Simulation summary

Q: What does r²SCAN+rVV10 shifted to the HSE06 gap give for C15H15BrN4 (P21/m)?
A: The static index of refraction (electronic only) is 1.80, the high-frequency relative permittivity is 3.23, the refractive index n (λ = 589 nm) is 1.85, the Δn (long-wavelength limit) is 0.374, the refractive-index anisotropy at 589 nm is 0.428 and the νd is 21.

Q: What does r²SCAN+rVV10 shifted to the HSE06 gap give for trigonal RaSr₂S₃ (No. 164)?
A: The static index of refraction (electronic only) is 2.09, the high-frequency relative permittivity is 4.36, the refractive index n (λ = 589 nm) is 2.17, the Δn (long-wavelength limit) is 0.010, the refractive-index anisotropy at 589 nm is 0.014 and the νd is 17.

Q: What does r²SCAN shifted to the HSE06 gap give for tetragonal GdCuOTe (No. 129)?
A: The static index of refraction (electronic only) is 2.73, the high-frequency relative permittivity is 7.45, the refractive index n (λ = 589 nm) is 2.95, the Δn (long-wavelength limit) is 0.028, the refractive-index anisotropy at 589 nm is 0.048 and the direct optical absorption onset E_onset at 1 μm⁻¹ is 2.61 eV.

Q: What does r²SCAN+rVV10 shifted to the HSE06 gap give for triclinic C₁₂H₁₇BrO₂ (No. 2)?
A: The static index of refraction (electronic only) is 1.66, the high-frequency relative permittivity is 2.76, the refractive index n (λ = 589 nm) is 1.68, the Δn (long-wavelength limit) is 0.093, the refractive-index anisotropy at 589 nm is 0.101 and the νd is 50.

Task: estimate the r²SCAN shifted to the HSE06 gap result for tetragonal Ba₂AgPuO₆ (No. 87).
Answer: static index of refraction (electronic only) 2.44, high-frequency relative permittivity 5.94, refractive index n (λ = 589 nm) 2.79, Δn (long-wavelength limit) 0.006, refractive-index anisotropy at 589 nm 0.143 and direct optical absorption onset E_onset at 1 μm⁻¹ 2.22 eV

Task: estimate the r²SCAN+rVV10 shifted to the HSE06 gap result for K(H2)(SH) (Pmc21).
Answer: static index of refraction (electronic only) 1.59, high-frequency relative permittivity 2.54, refractive index n (λ = 589 nm) 1.63, Δn (long-wavelength limit) 0.072, refractive-index anisotropy at 589 nm 0.078 and νd 26

Task: estimate the r²SCAN+U shifted to the HSE06 gap result for orthorhombic TlCdMoF₇ (No. 63).
Answer: static index of refraction (electronic only) 1.69, high-frequency relative permittivity 2.86, refractive index n (λ = 589 nm) 1.72, Δn (long-wavelength limit) 0.037, refractive-index anisotropy at 589 nm 0.040 and νd 38

Task: estimate the r²SCAN+rVV10 shifted to the HSE06 gap result for C2H6NO4RbS2 (P21/c).
Answer: static index of refraction (electronic only) 1.59, high-frequency relative permittivity 2.52, refractive index n (λ = 589 nm) 1.60, Δn (long-wavelength limit) 0.017, refractive-index anisotropy at 589 nm 0.018 and νd 68

Q: What does r²SCAN shifted to the HSE06 gap + SOC give for Ca6Bi3As (P21/c)?
A: The static index of refraction (electronic only) is 3.18, the high-frequency relative permittivity is 10.1, the refractive index n (λ = 589 nm) is 3.66, the Δn (long-wavelength limit) is 0.096, the refractive-index anisotropy at 589 nm is 0.281 and the direct optical absorption onset E_onset at 1 μm⁻¹ is 1.03 eV.

Task: estimate the r²SCAN shifted to the HSE06 gap result for monoclinic BaV₂O₆ (barium metavanadate) (No. 14).
Answer: static index of refraction (electronic only) 2.22, high-frequency relative permittivity 4.94, refractive index n (λ = 589 nm) 2.32, Δn (long-wavelength limit) 0.106, refractive-index anisotropy at 589 nm 0.151 and νd 16

Q: What does r²SCAN+rVV10 shifted to the HSE06 gap give for monoclinic Na₂Sr₅Cl₁₂ (No. 12)?
A: The static index of refraction (electronic only) is 1.65, the high-frequency relative permittivity is 2.73, the refractive index n (λ = 589 nm) is 1.67, the Δn (long-wavelength limit) is 0.016, the refractive-index anisotropy at 589 nm is 0.017 and the νd is 48.

Q: What does r²SCAN+rVV10 shifted to the HSE06 gap give for triclinic C₁₇H₁₄S (No. 2)?
A: The static index of refraction (electronic only) is 1.87, the high-frequency relative permittivity is 3.49, the refractive index n (λ = 589 nm) is 1.93, the Δn (long-wavelength limit) is 0.337, the refractive-index anisotropy at 589 nm is 0.397 and the νd is 19.

Task: estimate the r²SCAN shifted to the HSE06 gap result for monoclinic SrZn₂N₂ (No. 12).
Answer: static index of refraction (electronic only) 2.55, high-frequency relative permittivity 6.52, refractive index n (λ = 589 nm) 2.79, Δn (long-wavelength limit) 0.060, refractive-index anisotropy at 589 nm 0.167 and direct optical absorption onset E_onset at 1 μm⁻¹ 1.69 eV

Q: What does r²SCAN shifted to the HSE06 gap give for monoclinic BaRh₄Se₈ (No. 12)?
A: The static index of refraction (electronic only) is 3.89, the high-frequency relative permittivity is 15.1, the refractive index n (λ = 589 nm) is 4.78, the Δn (long-wavelength limit) is 0.052, the refractive-index anisotropy at 589 nm is 1.086 and the direct optical absorption onset E_onset at 1 μm⁻¹ is 1.35 eV.

Task: estimate the r²SCAN+rVV10 shifted to the HSE06 gap result for triclinic C₈H₁₀N₁₄O₄ (No. 2).
Answer: static index of refraction (electronic only) 1.82, high-frequency relative permittivity 3.33, refractive index n (λ = 589 nm) 1.90, Δn (long-wavelength limit) 0.459, refractive-index anisotropy at 589 nm 0.571 and νd 11

Task: estimate the r²SCAN+rVV10 shifted to the HSE06 gap result for trigonal CsHgAl₂I₈ (No. 147).
Answer: static index of refraction (electronic only) 2.26, high-frequency relative permittivity 5.10, refractive index n (λ = 589 nm) 2.40, Δn (long-wavelength limit) 0.325, refractive-index anisotropy at 589 nm 0.148 and direct optical absorption onset E_onset at 1 μm⁻¹ 0.81 eV

Task: estimate the r²SCAN+U shifted to the HSE06 gap result for monoclinic NaLaNiWO₆ (No. 11).
Answer: static index of refraction (electronic only) 2.14, high-frequency relative permittivity 4.57, refractive index n (λ = 589 nm) 2.20, Δn (long-wavelength limit) 0.064, refractive-index anisotropy at 589 nm 0.071 and νd 26

Q: What does r²SCAN shifted to the HSE06 gap give for orthorhombic Ca₇RuN₆ (No. 60)?
A: The static index of refraction (electronic only) is 2.98, the high-frequency relative permittivity is 8.86, the refractive index n (λ = 589 nm) is 1.70, the Δn (long-wavelength limit) is 0.091, the refractive-index anisotropy at 589 nm is 0.326 and the direct optical absorption onset E_onset at 1 μm⁻¹ is 1.21 eV.

Task: estimate the r²SCAN+U shifted to the HSE06 gap result for tavorite lithium iron hydroxyphosphate.
Answer: static index of refraction (electronic only) 1.78, high-frequency relative permittivity 3.17, refractive index n (λ = 589 nm) 1.82, Δn (long-wavelength limit) 0.058, refractive-index anisotropy at 589 nm 0.070 and νd 23
In experiments on LiFe(PO4)(OH) (P-1), the refractive index is 1.807 (tavorite, at 589 nm, average index).

Task: estimate the r²SCAN+rVV10 shifted to the HSE06 gap result for rhombohedral SrMgSe₂ (No. 166).
Answer: static index of refraction (electronic only) 2.34, high-frequency relative permittivity 5.46, refractive index n (λ = 589 nm) 2.46, Δn (long-wavelength limit) 0.014, refractive-index anisotropy at 589 nm 0.022 and νd 14

Q: What does r²SCAN shifted to the HSE06 gap give for Ru2Sb2O7 (Fd-3m)?
A: The static index of refraction (electronic only) is 6.48, the high-frequency relative permittivity is 42.0, the refractive index n (λ = 589 nm) is 0.45, the direct optical absorption onset E_onset at 1 μm⁻¹ is 0.77 eV, the computed onset–gap separation (E_onset − E_gap) is 0.15 eV and the direct optical absorption onset E_onset at 10 μm⁻¹ is 0.81 eV.

Task: estimate the r²SCAN shifted to the HSE06 gap result for rhombohedral Ba₂Cu₂PtO₆ (No. 166).
Answer: static index of refraction (electronic only) 2.44, high-frequency relative permittivity 5.96, refractive index n (λ = 589 nm) 2.86, Δn (long-wavelength limit) 0.401, refractive-index anisotropy at 589 nm 0.894 and direct optical absorption onset E_onset at 1 μm⁻¹ 2.22 eV

Q: What does r²SCAN+rVV10 shifted to the HSE06 gap give for monoclinic CuZn(OH)₃Cl (No. 11)?
A: The static index of refraction (electronic only) is 1.71, the high-frequency relative permittivity is 2.94, the refractive index n (λ = 589 nm) is 1.74, the Δn (long-wavelength limit) is 0.040, the refractive-index anisotropy at 589 nm is 0.046 and the νd is 43.

Task: estimate the r²SCAN+rVV10 shifted to the HSE06 gap result for C14H19NO4S (P21).
Answer: static index of refraction (electronic only) 1.70, high-frequency relative permittivity 2.88, refractive index n (λ = 589 nm) 1.72, Δn (long-wavelength limit) 0.102, refractive-index anisotropy at 589 nm 0.108 and νd 36

Task: estimate the r²SCAN shifted to the HSE06 gap + SOC result for Cs3K2TlF6 (C2/m).
Answer: static index of refraction (electronic only) 1.59, high-frequency relative permittivity 2.52, refractive index n (λ = 589 nm) 1.61, Δn (long-wavelength limit) 0.006, refractive-index anisotropy at 589 nm 0.007 and νd 41

Task: estimate the r²SCAN+rVV10 shifted to the HSE06 gap result for Na2Pb2USe6 (C2/m).
Answer: static index of refraction (electronic only) 2.79, high-frequency relative permittivity 7.77, refractive index n (λ = 589 nm) 3.52, Δn (long-wavelength limit) 0.414, refractive-index anisotropy at 589 nm 1.026 and direct optical absorption onset E_onset at 1 μm⁻¹ 2.09 eV

Task: estimate the r²SCAN+rVV10 shifted to the HSE06 gap result for RaN (C2/m).
Answer: static index of refraction (electronic only) 2.96, high-frequency relative permittivity 8.75, refractive index n (λ = 589 nm) 3.04, Δn (long-wavelength limit) 0.324, refractive-index anisotropy at 589 nm 0.723 and direct optical absorption onset E_onset at 1 μm⁻¹ 1.15 eV

Q: What does r²SCAN+U+rVV10 shifted to the HSE06 gap give for tetragonal Fr₃MnCl₅ (No. 140)?
A: The static index of refraction (electronic only) is 1.68, the high-frequency relative permittivity is 2.82, the refractive index n (λ = 589 nm) is 1.70, the Δn (long-wavelength limit) is 0.001, the refractive-index anisotropy at 589 nm is 0.001 and the νd is 46.

Q: What does r²SCAN+rVV10 shifted to the HSE06 gap give for monoclinic CsRbAsH (No. 8)?
A: The static index of refraction (electronic only) is 2.20, the high-frequency relative permittivity is 4.86, the refractive index n (λ = 589 nm) is 2.53, the Δn (long-wavelength limit) is 0.079, the refractive-index anisotropy at 589 nm is 0.394 and the direct optical absorption onset E_onset at 1 μm⁻¹ is 2.03 eV.

Task: estimate the r²SCAN shifted to the HSE06 gap result for triclinic Lu₃AgO₆ (No. 2).
Answer: static index of refraction (electronic only) 2.30, high-frequency relative permittivity 5.31, refractive index n (λ = 589 nm) 2.52, Δn (long-wavelength limit) 0.497, refractive-index anisotropy at 589 nm 0.710 and direct optical absorption onset E_onset at 1 μm⁻¹ 2.53 eV

Q: What does r²SCAN+rVV10 shifted to the HSE06 gap give for Bi2O2ICl (P4mm)?
A: The static index of refraction (electronic only) is 2.51, the high-frequency relative permittivity is 6.28, the refractive index n (λ = 589 nm) is 2.65, the Δn (long-wavelength limit) is 0.182, the refractive-index anisotropy at 589 nm is 0.216 and the direct optical absorption onset E_onset at 1 μm⁻¹ is 3.12 eV.

Task: estimate the r²SCAN+rVV10 shifted to the HSE06 gap result for triclinic C₈H₅N₅ (No. 2).
Answer: static index of refraction (electronic only) 1.75, high-frequency relative permittivity 3.05, refractive index n (λ = 589 nm) 1.79, Δn (long-wavelength limit) 0.364, refractive-index anisotropy at 589 nm 0.401 and νd 22